First-principles data

PET-OMat-S (machine-learned potential) run on monoclinic RuRh₅ [C2/m] finished: compression modulus = 253 GPa
PBEsol run on CsRbSnCl6 [F-43m] finished: compression modulus = 12 GPa
PBE run on monoclinic Sc₂TaNbO₈ [P2] finished: compression modulus = 172 GPa
r2SCAN run on orthorhombic Sc₂AlInN₄ [Pmmm] finished: compression modulus = 213 GPa
PET-OMAD-S (machine-learned potential) run on cubic CdHg₃S₄ [P4̄3m] finished: compression modulus = 59 GPa
MACE-MPA-0 (machine-learned potential) run on monoclinic Ag₂Al₂SeS₃ [C2] finished: compression modulus = 56 GPa
MACE-MPA-0 (machine-learned potential) run on triclinic Pd₂Pt₂Al₃Ge [P1] finished: compression modulus = 150 GPa
PBEsol run on hexagonal perovskite rubidium nickel chloride (remark: not the ground state) finished: compression modulus = 20 GPa
PBEsol run on cubic SrPbTi₂O₆ [Fm3̄m] finished: compression modulus = 188 GPa
PET-MAD-S 1.6+D3(BJ) (machine-learned potential) run on trigonal Pb₃Si₂GeC₆ [P31m] finished: compression modulus = 129 GPa
MACE-MPA-0 (machine-learned potential) run on monoclinic Ge₃SSeTe [Cm] finished: compression modulus = 30 GPa
MACE-MPA-0 (machine-learned potential) run on rhombohedral Ti₇CN₆ [R3̄m] finished: compression modulus = 256 GPa
PBE+D3(BJ) run on rhombohedral In₂TeSe [R3m] finished: compression modulus = 25 GPa
MACE-MPA-0+D3(BJ) (machine-learned potential) run on monoclinic NaSc₂AgO₄ [C2/m] finished: compression modulus = 114 GPa
MACE-MPA-0 (machine-learned potential) run on rhombohedral MgZnSiGeO₆ [R3] finished: compression modulus = 162 GPa
PET-MAD-S 1.6 (machine-learned potential) run on trigonal Pb₂SnSSe₂ [P3m1] (remark: doubtful: the cell is unstable against strain in DFT) finished: compression modulus = 50 GPa
PBE run on monoclinic GaAlSbAs [Pm] finished: compression modulus = 53 GPa
PET-OMat-S (machine-learned potential) run on orthorhombic Mn₄Pt₅Ni₇ [Cmm2] finished: compression modulus = 167 GPa
PET-OMat-S (machine-learned potential) run on orthorhombic Ni₂GeSi [Pmc2₁] finished: compression modulus = 148 GPa
PBE run on tetragonal Li₂CaSi [P4/mmm] finished: compression modulus = 29 GPa
SevenNet-0 (machine-learned potential) run on orthorhombic VFeB₂ [Amm2] (remark: doubtful: it relaxed to a cell whose proportions differ from the given one's by over 8%) finished: compression modulus = 246 GPa
MACE-MPA-0 (machine-learned potential) run on monoclinic B₂Nb₂S₇O [Cm] finished: compression modulus = 69 GPa
PET-MAD-S 1.6 (machine-learned potential) run on trigonal Al₂InGa₃N₆ [P31m] finished: compression modulus = 186 GPa
PBE+D3(BJ) run on monoclinic Tl₃Al₃Se₅Te [Cm] finished: compression modulus = 25 GPa
PET-OMAD-S+D3(BJ) (machine-learned potential) run on Sc4In2YGaN8 [Immm] finished: compression modulus = 196 GPa
PBEsol run on tetragonal V₂CrFe [P4/mmm] finished: compression modulus = 244 GPa
PET-OMat-S+D3(BJ) (machine-learned potential) run on monoclinic Bi₃SbSeTe₅ [Pm] finished: compression modulus = 36 GPa
PBEsol run on trigonal sodium tellurite [P3̄] finished: compression modulus = 38 GPa
PBEsol run on rhombohedral Al₅P₃As₂ [R3m] finished: compression modulus = 81 GPa
PET-MAD-S 1.6+D3(BJ) (machine-learned potential) run on monoclinic SnGe₂N₄ [P2₁/m] finished: compression modulus = 164 GPa
PET-OMat-S (machine-learned potential) run on orthorhombic Ba₄AlFeNb₂O₁₂ [Amm2] (remark: doubtful) finished: compression modulus = 135 GPa
MACE-MPA-0 (machine-learned potential) run on trigonal Fe₂VN₃ [P3m1] finished: compression modulus = 105 GPa